DFT results

Q: What does DFT-HSE06 give for a C–Mg defect pair (C_Si–Mg_Si) in β-N₄Si₃ (charge -1, spin 1/2, about C1 symmetry, nucleus: N with 2 Si at 1.70 Å, with the most spin)?
A: The integrated p spin density inside the atomic PAW sphere is 0.435 electrons.

Task: estimate the DFT-HSE06 result for an O atom (bonded to 2 Si at 1.61 to 1.63 Å with an angle of 142°; 2.1 Å from the defect's centre; 5.5 Å into the amorphous SiO2 from the other interface) at a Si dangling bond (backed by three O) with added Cl (charge 0; 5.7 Å into the amorphous SiO2 from the interface) in a stack of nitrided SiO₂/Si(001) (remark: one small model of the interface).
Answer: oxygen partial atomic charge (IAO scheme, ground state) -0.91 e

Q: What does DFT-r2SCAN give for Si at the Ir(111)/bcc Ta(110) coincidence interface (one impurity atom per 0.77 nm², near-coincidence match of 6:5 surface cells, in-plane rotation 19.5°, misfit accommodated by straining the tantalum 0.8% and -1.3%) (remark: not checked against measurements; an idealized interface, with no sites tried inside the Ta)?
A: The solute segregation energy to the lowest-energy site from a substitutional site in bulk Ir (negative if bound) is -0.25 eV.

Q: What does HSE06 on r²SCAN+rVV10 geometries give for wurtzite GaN co-doped with Ca (16.7% of cation sites) and Si (16.7% of cation sites) ((0001) film, -2% biaxial strain, Ga₃₂Ca₈Si₈N₄₈ SQS cell, homogeneous polarization switching via the h-BN-like structure) (remark: not checked against measurements)?
A: The polarisation switching barrier is 529.9 meV per formula unit.

Q: What does RPBE//r²SCAN+rVV10 give for the ligand transfer F* + Hhfac → hfac* + HF, which hands hfac to a top Hf atom (originally bonded to 5 F and 1 O) on amorphous HfO₂ with 6.7×10¹⁴ F atoms/cm² (simulation cell with a 1.19 nm² cross-section parallel to the surface) (remark: r2SCAN+rVV10 missed its lab check on barriers; a higher saddle may lie on the way; a lower path may exist; a more strongly bound state lies off this path; one patch of a glass that a learned potential made; the barrier may be largely the molecule's release from another site; the surface is metastable, as it has a lower form)?
A: The E_a,overall (largest rise from any state to a later one, incl. desorption) is 0.83 eV.

Task: estimate the rev-vdW-DF2//r²SCAN+rVV10 result for the etch step *GeF + *O + HF(g) + HF(g) → *GeF-F + *O-H + HF(g) (HF splitting its H-F bond over GeF and O, with a second HF as the proton's relay) on fluorinated rutile GeO2(110), with 5.6 terminal F and 5.6 bridging F per nm² (1.07 nm² cell) (remark: not checked against measurements; other bonds change too; sensitive to the slab's thickness).
Answer: relative energy of the separated products (separated reactants = 0) 1.14 eV, ΔE (separated reactants → adsorbed products) 0.95 eV and desorption energy E_des of the volatile product 0.19 eV

Q: What does r²SCAN+rVV10 give for the reaction Si-O + HBr → Si-Br + H-O of one molecule with one Si-O bond in a-SiOCN (11 at.% H, Si₄₀O₄₀N₁₈C₁₀H₁₄ supercell) (one site picked for a low TS, d(Si–O) = 1.63 Å, CN(attacked Si) = 4 O, CN(leaving O) = 2 Si, θ(Si–O–Si) = 144°, pre-reactive complex) (remark: the glass is a bond-switching model)?
A: The attacked-Si Bader charge is 3.26 e, the q_Bader(leaving O) is -1.63 e, the q_Bader(Br of the molecule) is -0.18 e and the atoms-in-molecules (AIM) net charge of the transferred hydrogen is 0.19 e.

Q: What does DFT-r2SCAN give for interstitial Br in θ-Al2O3 (C2/m) (in the lowest form on its migration path) (remark: not checked against measurements)?
A: The algebraically smallest eigenvalue of P_ij, the elastic dipole tensor, in the +1 charge state with E_F at the valence-band edge (positive if the crystal expands) is 9.9 eV, the intermediate principal value of the elastic dipole tensor (positive = expansive) for charge state +1, Fermi level at the VBM is 20.3 eV and the highest elastic dipole principal value for the defect with charge +1, Fermi level at the top of the valence band (expansion positive) is 46.7 eV.

Q: What does DFT-r2SCAN give for an O atom (bonded to 1 In, 1 Ga and 1 Zn; 3.72 Å from the defect) at interstitial H (charge -1; as H on metal; nearest metals Ga at 1.7 Å, In at 2.1 Å, Zn at 3.5 Å, Ga at 3.6 Å and Ga at 3.8 Å) in amorphous mixed oxide of indium, gallium and zinc in the atomic proportions 1:2:1 (remark: not checked against measurements; a learned potential made the glass; usually not the lowest form at this charge; includes a lasting rearrangement of the glass; without the cell's charged background, about 0.2 eV higher per unit of positive charge; with the core hole its sign may differ)?
A: The initial-state contribution to the O 1s binding energy shift from the average over O atoms in the defect-free film is -0.07 eV and the initial-state contribution to the O 1s binding energy shift, referenced to the same atom with no defect present is -0.18 eV.

Task: estimate the r²SCAN ΔSCF on r²SCAN+rVV10 geometries result for an N atom (in C4H12HfN2; bonded to 2 C and Hf) of the adsorbed product of the step Hf(NMe2)3* → Hf(NMe2)2* + NMe2* (earlier: Hf(NMe2)4 dissociates at its bond to NMe2) on bare TiN(100) (coverage 0.86 per nm²) (remark: not checked against measurements; the program warned about the relaxation's electronic state; the product may have lower forms; the hole is probably overscreened in this small cell).
Answer: N 1s core-level shift relative to N bonded to 2 C and Hf in gas-phase Hf(NMe2)4 (adsorbate-free surface's work function added) -1.77 eV and final-state (screening) part of the N 1s shift (relative to N bonded to 2 C and Hf in gaseous Hf(NMe2)4, after adding the adsorbate-free surface's work function) -1.77 eV

Q: What does RPBE give for a threefold-coordinated Ga with a dangling bond, bonded to two As and one O, near the interface of Al₂O₃ on the cation-terminated In₀.₅Ga₀.₅As(001) surface (0.5 Å into the In0.5Ga0.5As from interface 1, the upper cation-terminated (001) face of In0.5Ga0.5As against Al2O3, total charge 0, reaction: Ga-H → H in one of that atom's back bonds) (remark: one path at one site in one model; the bonds that change differ from those named; not checked against measurements)?
A: The E_a,fwd is 1.29 eV, the reverse barrier is 0.05 eV and the E_FS − E_IS is 1.24 eV.

Task: estimate the r²SCAN on HSE06 geometries result for Ga-site Pt in AsGa (charge -2, spin 1/2, about Cs symmetry, nucleus: As with 1 Pt at 2.42 Å and 3 Ga at 2.43 to 2.44 Å, 2.42 Å from the atom with the most spin).
Answer: atomic spin population (Voronoi partitioning) 0.170 electrons